crystal  case  method  remark  minimum Ta-Si distance [angstrom]  minimum Ta-Ti distance [angstrom]  Bader-analysis charge state of the tantalum solute (negative = electrons gained) [e]  expansion normal to the boundary relative to the clean boundary [angstrom]
Ta substituted for Ti at the (113) twin boundary in TiSi₂ (C54 structure)  solute loading 1.4 atoms nm⁻², a the shortest axis, c the longest  r2SCAN  the solute's site lies off the boundary plane  2.50  3.15  0.86  0.01